a learned potential, on a structure that the potential relaxed and DFT didn't predicts that orthorhombic Li₃Pd₃InGaGe₄ [Pbam, orthorhombic] has a volume after relaxation with a machine-learning interatomic potential instead of DFT of 16.01 Å3/atom, a formation energy from a machine-learning potential on its own relaxed structure without DFT relaxation of -0.433 eV per atom and a machine-learned force field energy above the hull of competing phases (MLFF-optimised geometry, not optimised by DFT) of 47 meV/atom.

a learned potential, on a structure that the potential relaxed and DFT didn't predicts that monoclinic KLiBe₂F₆ [C2/m, monoclinic] has a volume after relaxation with a machine-learning interatomic potential instead of DFT of 15.84 Å3/atom, a formation energy from a machine-learning potential on its own relaxed structure without DFT relaxation of -3.373 eV per atom and a machine-learned force field energy above the hull of competing phases (MLFF-optimised geometry, not optimised by DFT) of 67 meV/atom.